| crystal | case | functional | remark | binding energy of the P 2p3/2 photoemission line (zero at the Fermi level, calibrated using one measured line) [eV] |
|---|---|---|---|---|
| bare W(110) | P atom (in C4H10O2P; bonded to 2 O and C, and to W of the surface) of reacted BuPO3H2 (split into C4H10O2P (on W) and OH (on W)), coverage 0.67 per nm² | PBEsol ΔSCF on r²SCAN+rVV10 geometries | its lab check passed, but had no case like this; other products may be lower | 131.74 |